First-principles data

crystal; space group; system; functional; remark; transition-state energy for splitting CO2 in RPBE [eV]
Ge3 Ta5; I4/mcm, tetragonal; (213) facet; RPBE; on (213), next to Ta, at a higher saddle than the lowest, with the bond at 1.31 Å; -1.22